Within MACE-MPA-0 (machine-learned potential), HfSnO4 (space group I41md) is found to have a V/N of 12.7 A^3/atom.